DFT results

- In2Y6N (space group Fm-3m): r²SCAN mean atomic volume 25.5 A^3/atom
- Pt2Mg4La (space group P42/mnm): r²SCAN mean atomic volume 20.9 A^3/atom
- Ir2NbTi5 (space group P-4m2): r²SCAN mean atomic volume 15.9 A^3/atom
- FeMnY2Si2 (space group P-4m2): r²SCAN mean atomic volume 18.7 A^3/atom
- Pd6GeBi2 (space group Immm): r²SCAN mean atomic volume 19.2 A^3/atom
- C19H15BBrNO2 (space group P-1): r²SCAN+rVV10 mean atomic volume 10.2 A^3/atom
- FeV2 (space group I4/mmm): r²SCAN mean atomic volume 12.8 A^3/atom
- SnLaGe2 (space group P4/mmm): r²SCAN mean atomic volume 23.8 A^3/atom
- Ni3OF5 (space group P21): r²SCAN+U mean atomic volume 11.0 A^3/atom
- Co3Mn2Cr3O16 (space group Cm): r²SCAN+U mean atomic volume 10.0 A^3/atom
- Ti3TaMn (space group C2/m): r²SCAN mean atomic volume 15.7 A^3/atom
- Zn2Pt8Cr (space group C2/m): r²SCAN mean atomic volume 14.8 A^3/atom